transition-state theory on optB88-vdW//r2SCAN+rVV10 predicts that the reaction [C6H5N]H* + Y(MeCp)3 → [C6H5N]Y(MeCp)2* + MeCpH (Y(MeCp)3 = tris(methylcyclopentadienyl)yttrium) at a full inhibitor layer of aniline (bound by aniline → C6H6N* + ½ H2; 4.5 per nm²), less one molecule per cell, on bare TiN(100) (1.78 nm² cell, gas at 10 Pa) (remark: not checked against measurements; from a constrained structure, not a true saddle; with estimated vibrations) has a decadic logarithm of the rate coefficient in s⁻¹ for reaction out of the adsorbed state at 250 °C of -23.9.
HSE06-D3(BJ)//r2SCAN+rVV10 predicts that the reaction O-H* + HfCl4 → O-HfCl3* + HCl at a full inhibitor layer of benzoic acid (bound by PhCOOH + OH* → C7H5O2* + H2O; 5.0 per nm²), less one molecule per cell, on a-HfO2 with a surface OH coverage of 6.7 per nm² (slab cell with a surface area of 1.19 nm²) (remark: not checked against measurements; a surface atom is drawn up, over an unknown barrier; one patch of a glass that a learned potential made; the inhibitors move aside, over an unknown barrier) has an E(separated products) − E(separated reactants) of 0.22 eV.